DFT results

Formula & Case & Method & Remark & C_Q (e²qQ/h) of ¹⁷O [MHz] \\
\hline
InGaZnO$_4$ in the amorphous state & O atom (bonded to 1 In, 1 Ga and 2 Zn; 3.41 Å from the defect) at an O vacancy holding one H (charge +1; as H on metal; the missing O was bonded to 1 In, 1 Ga and 1 Zn; nearest metals Ga at 1.7 Å, Zn at 2.1 Å, In at 2.3 Å, Zn at 2.8 Å and Zn at 3.0 Å) & LAK on r2SCAN geometries & such values missed their lab check; a learned potential made the glass & 2.58 \\